Within MACE-MPA-0 (machine-learned potential), Zn3Hg3S4Te2 (P3m1) is found to have an E_form of -0.34 eV per atom.

Within r²SCAN, MnFeCo6Ga4 (I4/mmm) (remark: doubtful: it includes the strain energy of another functional's geometry) is found to have an E_form of -0.23 eV per atom.

LuMn2Sn2 (I4/mmm) was studied in r²SCAN (remark: not the ground state), where its E_form equals -0.22 eV per atom.

LaPd6Pb (P4/mmm) was studied in SCAN (remark: doubtful: it includes the strain energy of another functional's geometry), where its E_form equals -0.54 eV per atom.

Within PBEsol, Al2SSeTe (Cm) is found to have an E_form of -0.70 eV per atom.

Ag2InBi3 (Amm2) was studied in r²SCAN, where its E_form equals 0.15 eV per atom.

Within PET-OMat-S (machine-learned potential), AuZn5 (P21/m) is found to have an E_form of -0.09 eV per atom.

Within MACE-MPA-0 (machine-learned potential), TiMn2Al (P4/mmm) is found to have an E_form of -0.33 eV per atom.

Fe4CoPb2 (R-3m) was studied in BEEF-vdW (remark: doubtful: it includes the strain energy of another functional's geometry), where its E_form equals 0.41 eV per atom.

Y3SiN (Pm-3m) was studied in PBEsol (remark: doubtful), where its E_form equals -1.06 eV per atom.

Pb5SnTe6 (C2/m) was studied in r²SCAN, where its E_form equals -0.47 eV per atom.

Within WC, Cr2Zn2CoNi (Amm2) (remark: doubtful: it includes the strain energy of another functional's geometry) is found to have an E_form of 0.00 eV per atom.

Within r²SCAN, Pb2La2ZnW2O12 (R-3) is found to have an E_form of -2.53 eV per atom.

V2ZrTiSi4 (Pm) was studied in WC (remark: doubtful: it includes the strain energy of another functional's geometry), where its E_form equals -0.60 eV per atom.

Within OFR2, HfVSn2S8 (P3m1) (ferromagnetic configuration) (remark: doubtful: it includes the strain energy of another functional's geometry) is found to have an E_form of -0.88 eV per atom.

Cs4K2SbP (P-6m2) was studied in PBEsol+D3(BJ), where its E_form equals -0.37 eV per atom.